| Formula | Space group | Theory | Magnetization M [μ_B/atom] |
|---|---|---|---|
| Sr2Ca3O5 | Immm | r2SCAN | 0.0 |